DFT (r2SCAN) predicts that tetragonal Pt<sub>2</sub>Si in No. 139 ([001] tensile deformation with full transverse and shear relaxation) (remark: past the first instability in r2SCAN) has a distance between the Pt-Pt neighbours that the load stretches most (at 47.5% tensile strain) of 4.395 Å.